[HSE06 hybrid DFT] wurtzite gallium(III) nitride [P6_3mc], Mg-vacancy pair (Mg(Ga)–V(Ga)) (remark: Mg_Ga–v_Ga(-4) may not be converged; Mg_Ga–v_Ga can rearrange into a lower defect): binding energy Eb (positive means attraction) for (Mg(Ga)–V(Ga))^4- formed from Mg(Ga)^- + V(Ga)^3- = -1.44 eV
[r2SCAN+rVV10 with HSE06 band edges] SnGeS3 [P2_1/c], Al substituting for Ge (Al(Ge)) (remark: further charges may be stable): number of unpaired spins in charge state 0 = 1, number of unpaired spins in charge state -1 = 0.00
[r2SCAN meta-GGA] TiNbC2(10-11) [R-3m], outermost layer half a plane of Nb, subsurface C: work function = 2.54 eV
[HSE06 hybrid DFT] zinc-blende aluminium phosphide(100), outermost layer half a plane of Al, subsurface P, from the bulk band edges: E_vac − E_CBM = 3.67 eV
[r2SCAN+rVV10] Cs2AgCl3(001) [Pnma], outermost layer Cs, subsurface Cl, from the bulk band edges: E_vac − E_CBM = 1.07 eV
[r2SCAN meta-GGA] MnNi2Al3(100) [P4/mmm], outermost layer half a plane of MnNi2, subsurface 3 Al: work function = 4.36 eV
[r2SCAN+rVV10 with HSE06 band edges] C16H12N2O8 [P-1], S on O's site, site 2i at 0.25 0.5 0.7: (+/0) defect level above the top of the valence band = 0.28 eV, (+/0) defect level below the bottom of the conduction band = 2.97 eV
[HSE06 hybrid DFT] Ca3ZrSi2O9 [P2_1/c], P substituting for Si (P(Si)), site 4e at 0.4 0.14 0.81 (remark: further charges may be stable): (+/-) defect level above the top of the valence band = 5.00 eV, (+/-) defect level below the bottom of the conduction band = 1.33 eV
[r2SCAN with HSE06 band edges] ZnSc2O4 [Fd-3m], native O interstitial (O(i)) (remark: further charges may be stable): ZPL energy for hole capture by the -2 charge state = 2.91 eV, structural relaxation energy after a defect of charge -2 captures a hole = 1.08 eV, ⟨ħω⟩ (h⁺ capture, initial q = -2) = 58 meV, lower bound on the Huang–Rhys factor S for hole capture in charge state -2 = 18.5, classical barrier height Eb for nonradiative h⁺ capture at q = -2 = 0.78 eV, photoluminescence peak energy for radiative recombination of a valence-band hole with the defect in charge state -2 = 1.83 eV
[HSE06 hybrid DFT] magnesium zirconate(11-20) [R3c], outermost layer O, subsurface 2 O, from the bulk band edges: E_vac − E_CBM = 1.88 eV
[HSE06 hybrid DFT] HgP2(0001) [P6_3/mmc], outermost layer Hg, subsurface P, from the bulk band edges: E_vac − E_CBM = 4.11 eV
[r2SCAN with HSE06 band edges] ZnAl2S4 [Fd-3m], Fe on Zn's site: (+/0) defect level above the top of the valence band = 1.32 eV, (+/0) defect level below the bottom of the conduction band = 2.11 eV, (0/-) defect level above the top of the valence band = 2.77 eV, (0/-) defect level below the bottom of the conduction band = 0.66 eV
[r2SCAN meta-GGA] Ba2BiScO6(311) [Fm-3m], outermost layer half a plane of Bi, subsurface BaO3, from the bulk band edges: E_vac − E_CBM = 2.84 eV
[r2SCAN+rVV10 with HSE06 band edges] chalcopyrite-type zinc tin antimonide, Nb substituting for Sn (Nb(Sn)), in the growth that favours it most: formation energy (EF = Eg/2) = 2.30 eV
[r2SCAN with HSE06 band edges] HfSiO4 [I41/amd], Mo on Si's site: ZPL energy for hole capture by the 0 charge state = 3.77 eV, structural relaxation energy after a defect of charge 0 captures a hole = 1.05 eV, ⟨ħω⟩ (h⁺ capture, initial q = 0) = 84 meV, lower bound on the Huang–Rhys factor S for hole capture in charge state 0 = 12.4, classical barrier height Eb for nonradiative h⁺ capture at q = 0 = 1.77 eV, photoluminescence peak energy for radiative recombination of a valence-band hole with the defect in charge state 0 = 2.72 eV
[r2SCAN meta-GGA] Zn2Ti3O8 [C2/m], (31-1) surface, ending in O over O and Ti, from the bulk band edges: E_vac − E_CBM = 4.67 eV
[r2SCAN+rVV10] BaSr2As2 [P-3m1], self-localized hole: energy gain upon self-trapping = 0.03 eV, trap level above the valence band edge = 0.48 eV, lattice distortion energy = 0.45 eV
[r2SCAN with HSE06 band edges] BaBi2B4O10 [P2_1/c], Pr substituting for Bi (Pr(Bi)), site 4e at 0.48 0.18 0.62 (remark: further charges may be stable): number of unpaired spins in the +1 charge state (4f electrons not counted) = 1, number of unpaired spins in the 0 charge state (4f electrons not counted) = 0.00
[r2SCAN+U] MnTiSb2O8(130) [Cmmm], outermost layer half a plane of Sb, subsurface 2 O, from the bulk band edges: IP = 5.22 eV
[r2SCAN with HSE06 band edges] Cu2HfTe2S [C2/m], Nb on Hf's site, in the growth that favours it most: formation energy (EF = Eg/2) = 1.10 eV
[r2SCAN+U] triclinic nickel metavanadate: ΔHf = -2.11 eV per atom
[r2SCAN+rVV10 with HSE06 band edges] InGeTe3 [P-31m], F substituting for Te (F(Te)): (+/-) defect level above the top of the valence band = 0.63 eV, (+/-) defect level below the bottom of the conduction band = 0.42 eV
[HSE06 hybrid DFT] IGZO [P2/m], Zn-site vacancy (V(Zn)), an ordered alloy: metastable (0/-) defect level above the top of the valence band = 1.22 eV, metastable (0/-) defect level below the bottom of the conduction band = 1.76 eV, metastable (-/2-) defect level above the top of the valence band = 1.11 eV, metastable (-/2-) defect level below the bottom of the conduction band = 1.88 eV
[HSE06 hybrid DFT] monoclinic HfO2 [P21/c], interstitial F (remark: the host may rearrange around F_i(0); F_i can rearrange into a lower defect): (0/-) defect level above the top of the valence band = 1.28 eV, (0/-) defect level below the bottom of the conduction band = 4.41 eV
[r2SCAN meta-GGA] gallium(III) phosphide, Br(i) migration, zinc-blende, +1 charge state (remark: not checked against measurements): 3D migration barrier = 1.06 eV
[r2SCAN with HSE06 band edges] SrCuScS3 [Cmcm], F substituting for S (F(S)), site 8f at 0 0.37 0.56: (+/0) defect level above the top of the valence band = 1.85 eV, (+/0) defect level below the bottom of the conduction band = 0.03 eV
[HSE06 hybrid DFT] ordered InAs0.75P0.25(001) [Pmm2], outermost layer half a plane of In, subsurface AsP, from the bulk band edges: IP = 4.92 eV
[HSE06 hybrid DFT] Ba3Er2O5Cl2(001) [I4/mmm], outermost layer Cl, subsurface Ba, from the bulk band edges (remark: 4f levels left out): E_vac − E_CBM = 1.26 eV
[r2SCAN meta-GGA] Ti4TaN4(101) [I4/m], outermost layer Ti, subsurface N and Ti: work function = 3.05 eV
[r2SCAN+U] nickel orthotitanate(110) [Fd-3m], outermost layer half a plane of NiO2, subsurface NiTiO2: occupied surface-state energy relative to the VBM = 0.19 eV, empty surface state depth below EC = 0.43 eV, mean in-plane tensile surface stress = 1.0 N/m
[HSE06 hybrid DFT] In1.5Gd0.5O3 [Ia-3], random solid solution: calculated Eg = 3.15 eV
[r2SCAN+rVV10] TlHgF6 [P-1]: calculated minimum vertical gap between the valence and conduction bands = 0.86 eV, calculated band gap in the presence of spin-orbit coupling = 0.76 eV